amorphous In-Ga oxide (In:Ga = 2:1), O atom (bonded to 3 In and 1 Ga; 3.83 Å from the defect) at an O vacancy holding one H (charge -1; as H on metal; the missing O was bonded to 1 In and 2 Ga; nearest metals In at 1.7 Å, Ga at 1.9 Å, Ga at 2.4 Å, In at 3.2 Å and Ga at 3.4 Å); HSE06 on r2SCAN geometries (remark: such values missed their lab check; a learned potential made the glass; it may ionize in a larger cell; metals trap two of the electrons, and in HSE06 such forms are almost never as stable as charge +1); nuclear quadrupole coupling constant C_Q of ¹⁷O -2.96 MHz
amorphous In-Ga-Zn oxide (In:Ga:Zn = 1:2:1), O atom (neighbours Ga at 1.88 Å (which has 4 O), In at 2.07 Å (4 O), Zn at 2.09 Å (4 O), Ga at 2.11 Å (5 O); 2.47 Å from the defect) at an O vacancy (charge +2; the missing O was bonded to 2 In, 1 Ga and 1 Zn; nearest metals Ga at 2.1 Å, In at 2.3 Å, Zn at 2.6 Å, In at 3.1 Å and Zn at 3.3 Å); HSE06 on r2SCAN geometries (remark: such values missed their lab check; a learned potential made the glass); nuclear quadrupole coupling constant C_Q of ¹⁷O 3.54 MHz; quadrupolar asymmetry 0.49
amorphous In-Ga-O with In:Ga = 1:5, O atom (bonded to 3 Ga at 1.85 to 2.02 Å), quenched sample no. 7, free of defects; r²SCAN (remark: such values missed their lab check; a learned potential made the glass); nuclear quadrupole coupling constant C_Q of ¹⁷O 5.35 MHz; quadrupolar asymmetry 0.68
amorphous In-Ga-Zn oxide (In:Ga:Zn = 2:1:3), O atom (bonded to 1 In, 1 Ga and 2 Zn; to 1 In, 1 Ga and 1 Zn without the defect; 2.73 Å from the defect) at interstitial H (charge -1; as H on metal; nearest metals Ga at 1.6 Å, Zn at 1.9 Å, Zn at 3.1 Å, In at 3.2 Å and In at 3.3 Å); LAK on r2SCAN geometries (remark: such values missed their lab check; a learned potential made the glass; usually not the lowest form at this charge; includes a lasting rearrangement of the glass); nuclear quadrupole coupling constant C_Q of ¹⁷O -2.46 MHz
amorphous In-Zn-O with In:Zn = 1:1, O atom (bonded to 2 In and 2 Zn; 3.90 Å from the defect) at interstitial H (charge -1; as a hydroxyl; nearest metals In at 2.6 Å, Zn at 2.6 Å, In at 2.6 Å, In at 2.9 Å and Zn at 2.9 Å); LAK on r2SCAN geometries (remark: such values missed their lab check; a learned potential made the glass; metals trap two of the electrons, and in HSE06 such forms are almost never as stable as charge +1; includes a lasting rearrangement of the glass; the sign means little, as η is near 1); nuclear quadrupole coupling constant C_Q of ¹⁷O -3.07 MHz
amorphous Ga-Zn-O with Ga:Zn = 5:1, O atom (bonded to 2 Ga and 1 Zn at 1.80 to 1.93 Å), quenched sample no. 6, free of defects; r²SCAN (remark: such values missed their lab check; a learned potential made the glass); nuclear quadrupole coupling constant C_Q of ¹⁷O 4.91 MHz; quadrupolar asymmetry 0.27
amorphous InGaZnO_x (In/Ga/Zn molar ratio 2/1/2), O atom (of a hydroxyl; neighbours Ga at 2.10 Å (which has 5 O), Zn at 2.14 Å (5 O), In at 2.19 Å (6 O); H at 0.971 Å; 0.97 Å from the defect) at interstitial H (charge -1; as a hydroxyl; nearest metals Ga at 2.3 Å, Ga at 2.5 Å, Ga at 2.6 Å, Zn at 2.6 Å and In at 2.6 Å); r²SCAN (remark: such values missed their lab check; a learned potential made the glass; metals trap two of the electrons, and in HSE06 such forms are almost never as stable as charge +1; includes a lasting rearrangement of the glass); nuclear quadrupole coupling constant C_Q of ¹⁷O -5.97 MHz; quadrupolar asymmetry 0.50
amorphous Ga-Zn-O with Ga:Zn = 1:5, O atom (bonded to 2 Ga and 1 Zn; 2.88 Å from the defect) at an O vacancy holding one H (charge +1; as H on metal; the missing O was bonded to 2 Ga and 1 Zn; nearest metals Ga at 1.9 Å, Ga at 2.0 Å, Zn at 2.6 Å, Zn at 3.0 Å and Zn at 3.4 Å); r²SCAN (remark: such values missed their lab check; a learned potential made the glass); nuclear quadrupole coupling constant C_Q of ¹⁷O -4.03 MHz; quadrupolar asymmetry 0.43
amorphous In-Zn oxide (In:Zn = 1:5), O atom (bonded to 1 In and 3 Zn; 3.49 Å from the defect) at interstitial H (charge -1; as a hydroxyl; nearest metals Zn at 2.4 Å, Zn at 2.4 Å, Zn at 2.7 Å, Zn at 2.7 Å and Zn at 3.0 Å); HSE06 on r2SCAN geometries (remark: such values missed their lab check; a learned potential made the glass; it may ionize in a larger cell; metals trap two of the electrons, and in HSE06 such forms are almost never as stable as charge +1; includes a lasting rearrangement of the glass); nuclear quadrupole coupling constant C_Q of ¹⁷O -2.79 MHz
amorphous In-Ga-Zn oxide (In:Ga:Zn = 5:1:3), O atom (bonded to 3 In and 1 Ga at 2.00 to 2.25 Å), defect-free, quenched sample 6; HSE06 on r2SCAN geometries (remark: such values missed their lab check; a learned potential made the glass); nuclear quadrupole coupling constant C_Q of ¹⁷O 4.32 MHz
amorphous Ga-Zn-O with Ga:Zn = 1:2, O atom (bonded to 1 Ga and 2 Zn; to 1 Ga and 3 Zn without the defect; 2.17 Å from the defect) at an O vacancy (charge +2; the missing O was bonded to 1 Ga and 3 Zn; nearest metals Ga at 2.1 Å, Zn at 2.4 Å, Zn at 2.4 Å, Zn at 2.6 Å and Zn at 3.3 Å); LAK on r2SCAN geometries (remark: such values missed their lab check; a learned potential made the glass; includes a lasting rearrangement of the glass); nuclear quadrupole coupling constant C_Q of ¹⁷O 4.43 MHz
amorphous In-Ga-O with In:Ga = 3:1, O atom (bonded to 2 In and 1 Ga; 3.22 Å from the defect) at interstitial H (charge +1; as a hydroxyl; nearest metals In at 2.4 Å, In at 2.6 Å, In at 2.6 Å, In at 2.8 Å and In at 2.9 Å); r²SCAN (remark: such values missed their lab check; a learned potential made the glass); nuclear quadrupole coupling constant C_Q of ¹⁷O 4.90 MHz; quadrupolar asymmetry 0.70
amorphous In-Zn-O with In:Zn = 5:1, O atom (bonded to 3 In; 3.70 Å from the defect) at an O vacancy (charge +2; the missing O was bonded to 3 In; nearest metals In at 2.1 Å, In at 2.1 Å, In at 2.7 Å, Zn at 3.0 Å and In at 3.8 Å); LAK on r2SCAN geometries (remark: such values missed their lab check; a learned potential made the glass); nuclear quadrupole coupling constant C_Q of ¹⁷O 4.13 MHz
am-In$_2$O$_3$, O atom (bonded to 3 In; 3.61 Å from the defect) at interstitial H (charge -1; as a hydroxyl; nearest metals In at 2.6 Å, In at 2.7 Å, In at 2.8 Å, In at 3.5 Å and In at 3.6 Å); LAK on r2SCAN geometries (remark: such values missed their lab check; a learned potential made the glass; the structure isn't a minimum in HSE06; it may ionize in a larger cell; metals trap two of the electrons, and in HSE06 such forms are almost never as stable as charge +1; includes a lasting rearrangement of the glass); nuclear quadrupole coupling constant C_Q of ¹⁷O 5.21 MHz
amorphous InGaZnO_x (In/Ga/Zn molar ratio 2/1/1), O atom (bonded to 3 In and 1 Zn at 2.07 to 2.20 Å), quenched sample no. 8, free of defects; HSE06 on r2SCAN geometries (remark: such values missed their lab check; a learned potential made the glass); nuclear quadrupole coupling constant C_Q of ¹⁷O -1.98 MHz
amorphous In-Ga-Zn oxide (In:Ga:Zn = 1:4:1), O atom (bonded to 2 Ga and 1 Zn; 2.89 Å from the defect) at an O vacancy holding one H (charge +1; as H on metal; the missing O was bonded to 1 In, 2 Ga and 1 Zn; nearest metals Ga at 1.8 Å, Zn at 2.1 Å, Ga at 2.3 Å, In at 2.4 Å and Ga at 3.5 Å); HSE06 on r2SCAN geometries (remark: such values missed their lab check; a learned potential made the glass); nuclear quadrupole coupling constant C_Q of ¹⁷O 5.60 MHz
amorphous Ga-Zn-O with Ga:Zn = 2:1, O atom (bonded to 3 Ga; 3.43 Å from the defect) at an O vacancy (charge 0; the missing O was bonded to 2 Ga and 1 Zn; nearest metals Ga at 1.4 Å, Zn at 1.7 Å, Ga at 1.8 Å, Zn at 3.3 Å and Ga at 3.5 Å); HSE06 on r2SCAN geometries (remark: such values missed their lab check; a learned potential made the glass); nuclear quadrupole coupling constant C_Q of ¹⁷O 5.96 MHz
amorphous InGaZnO_x (In/Ga/Zn molar ratio 1/1/2), O atom (bonded to 1 In, 1 Ga and 2 Zn at 1.87 to 2.18 Å), quenched sample no. 7, free of defects; HSE06 on r2SCAN geometries (remark: such values missed their lab check; a learned potential made the glass); nuclear quadrupole coupling constant C_Q of ¹⁷O -3.13 MHz
amorphous In-Ga-Zn oxide (In:Ga:Zn = 2:3:1), O atom (bonded to 1 In and 2 Ga at 1.84 to 2.23 Å), defect-free, quenched sample 5; HSE06 on r2SCAN geometries (remark: such values missed their lab check; a learned potential made the glass); nuclear quadrupole coupling constant C_Q of ¹⁷O 6.17 MHz
amorphous InGaZnO_x (In/Ga/Zn molar ratio 3/1/1), O atom (bonded to 2 In and 2 Zn; 3.86 Å from the defect) at interstitial H (charge -1; as H on metal; nearest metals Zn at 1.9 Å, In at 1.9 Å, In at 2.1 Å, In at 3.1 Å and In at 3.2 Å); HSE06 on r2SCAN geometries (remark: such values missed their lab check; a learned potential made the glass; usually not the lowest form at this charge; includes a lasting rearrangement of the glass); nuclear quadrupole coupling constant C_Q of ¹⁷O 1.53 MHz
amorphous In-Zn-O with In:Zn = 1:2, O atom (bonded to 1 In and 3 Zn at 1.95 to 2.21 Å), quenched sample no. 5, free of defects; HSE06 on r2SCAN geometries (remark: such values missed their lab check; a learned potential made the glass); nuclear quadrupole coupling constant C_Q of ¹⁷O -1.87 MHz
amorphous In-Ga oxide (In:Ga = 1:1), O atom (bonded to 3 In at 2.07 to 2.29 Å), defect-free, quenched sample 5; r²SCAN (remark: such values missed their lab check; a learned potential made the glass); nuclear quadrupole coupling constant C_Q of ¹⁷O 3.80 MHz; quadrupolar asymmetry 0.31
amorphous In-Ga-Zn oxide (In:Ga:Zn = 3:2:1), O atom (bonded to 3 In and 1 Ga; 2.80 Å from the defect) at an O vacancy holding one H (charge +1; as H on metal; the missing O was bonded to 2 In and 2 Ga; nearest metals Ga at 1.8 Å, Ga at 2.1 Å, In at 2.5 Å, In at 2.6 Å and In at 3.6 Å); LAK on r2SCAN geometries (remark: such values missed their lab check; a learned potential made the glass; the sign means little, as η is near 1); nuclear quadrupole coupling constant C_Q of ¹⁷O 1.56 MHz
amorphous In-Ga-Zn oxide (In:Ga:Zn = 10:1:1), O atom (bonded to 3 In and 1 Zn at 2.10 to 2.20 Å), defect-free, quenched sample 7; r²SCAN (remark: such values missed their lab check; a learned potential made the glass); nuclear quadrupole coupling constant C_Q of ¹⁷O 3.22 MHz; quadrupolar asymmetry 0.48